First-principles data

Task: estimate the RPBE on r²SCAN geometries result for the recoil ejection of SiHF2 from the surface of H/Si(110) (initially one H atop each surface Si) with 1.6 × 10¹⁴ cm⁻² of added HF (kick along the outward normal to the group SiHF2 as a whole, which has 1 Si-Si bond to the surface and whose Si lies 0.91 Å below the highest atom, 1.25 nm² cell at 0 K) (remark: the same calculation in r2SCAN missed its lab check on differences between elements' cohesive energies).
Answer: energy cost of removing a neutral SiHF2 group with both fragment and surface held rigid 2.59 eV

Q: What does DFT-r2SCAN give for the recoil ejection of HfF4 from the surface of rearranged form of fluorinated monoclinic HfO2(-111), with F, then modified (O replaced by 2 F: 4.6 per nm²) (kick along the outward normal to the group HfF4 as a whole with ligands that it shared with its neighbours, which has 2 Hf-F and 2 F-Hf bonds to the surface and whose Hf lies 1.26 Å below the highest atom, 1.31 nm² cell at 0 K) (remark: not checked against measurements)?
A: The energy cost of removing a neutral HfF4 group with both fragment and surface held rigid is 5.86 eV.